First-principles data

AgZnAl2 (#166)
functional: r²SCAN
wavelength of the dip in R(λ): 540 nm
dip reflectance: 74 %

ZrP2Se (#6)
functional: r²SCAN+rVV10
wavelength of the dip in R(λ): 480 nm
dip reflectance: 38 %

La8RhIr3Au4 (#166)
functional: r²SCAN
wavelength of the dip in R(λ): 490 nm
dip reflectance: 39 %

Ca2Zn4Ga3Ge (#115)
functional: r²SCAN
wavelength of the dip in R(λ): 570 nm
dip reflectance: 53 %

SrAg2Sn2 (I4/mmm)
functional: r²SCAN
wavelength of the dip in R(λ): 690 nm
dip reflectance: 35 %

CaMgNi2Ge2 (P-3m1)
functional: r²SCAN
wavelength of the dip in R(λ): 460 nm
dip reflectance: 34 %

Mg5TiIr6 (#71)
functional: r²SCAN
wavelength of the dip in R(λ): 670 nm
dip reflectance: 48 %

LaPt3Sb (#107)
functional: r²SCAN
wavelength of the dip in R(λ): 650 nm
dip reflectance: 40 %